First-principles data

With DFT-r2SCAN, we obtain for Hf<sub>2</sub>IrPd in Cmcm, orthorhombic a N_5d(E<sub>F</sub>) of Hf in states/(eV·Hf atom) of 0.66, a N_5d(E<sub>F</sub>) of Ir in states/(eV·Ir atom) of 0.21 and a N_4d(E<sub>F</sub>) of Pd in states/(eV·Pd atom) of 0.30. With DFT-r2SCAN, we obtain for Ni<sub>2</sub>Pt<sub>8</sub>Au in C2/m, monoclinic a N_3d(E<sub>F</sub>) of Ni in states/(eV·Ni atom) of 0.75, a N_5d(E<sub>F</sub>) of Pt in states/(eV·Pt atom) of 0.83 and a N_5d(E<sub>F</sub>) of Au in states/(eV·Au atom) of 0.24. With DFT-r2SCAN, we obtain for La5NiGe2 in Pbam a N_5d(E<sub>F</sub>) of La in states/(eV·La atom) of 0.57, a N_4f(E<sub>F</sub>) of La in states/(eV·La atom) of 0.050, a N_3d(E<sub>F</sub>) of Ni in states/(eV·Ni atom) of 0.23, a N_4s(E<sub>F</sub>) of Ge in states/(eV·Ge atom) of 0.003 and a N_4p(E<sub>F</sub>) of Ge in states/(eV·Ge atom) of 0.12. With DFT-r2SCAN, we obtain for η-carbide W<sub>6</sub>Fe<sub>6</sub>C a N_5d(E<sub>F</sub>) of W in states/(eV·W atom) of 0.62, a N_3d(E<sub>F</sub>) of Fe in states/(eV·Fe atom) of 0.53 and a N_2p(E<sub>F</sub>) of C in states/(eV·C atom) of 0.042. Calculations on Co3Rh4 in I4/mmm with DFT-r2SCAN yield a N_3d(E<sub>F</sub>) of Co in states/(eV·Co atom) of 0.88 and a N_4d(E<sub>F</sub>) of Rh in states/(eV·Rh atom) of 0.89. With DFT-r2SCAN, we obtain for Sr2Zn6Sn3 in P-62m a N_4d(E<sub>F</sub>) of Sr in states/(eV·Sr atom) of 0.41, a N_3d(E<sub>F</sub>) of Zn in states/(eV·Zn atom) of 0.004, a N_5s(E<sub>F</sub>) of Sn in states/(eV·Sn atom) of 0.007 and a N_5p(E<sub>F</sub>) of Sn in states/(eV·Sn atom) of 0.15. Calculations on Ba2Mg4Zn3Ga in P-4m2 with DFT-r2SCAN yield a N_5d(E<sub>F</sub>) of Ba in states/(eV·Ba atom) of 1.13, a N_3d(E<sub>F</sub>) of Zn in states/(eV·Zn atom) of 0.004, a N_4s(E<sub>F</sub>) of Ga in states/(eV·Ga atom) of 0.038 and a N_4p(E<sub>F</sub>) of Ga in states/(eV·Ga atom) of 0.74. With DFT-r2SCAN, we obtain for La2Cu3SnGe4 in P-4m2 a N_5d(E<sub>F</sub>) of La in states/(eV·La atom) of 0.26, a N_4f(E<sub>F</sub>) of La in states/(eV·La atom) of 0.084, a N_3d(E<sub>F</sub>) of Cu in states/(eV·Cu atom) of 0.084, a N_5s(E<sub>F</sub>) of Sn in states/(eV·Sn atom) of 0.091, a N_5p(E<sub>F</sub>) of Sn in states/(eV·Sn atom) of 0.12 and a N_4s(E<sub>F</sub>) of Ge in states/(eV·Ge atom) of 0.042.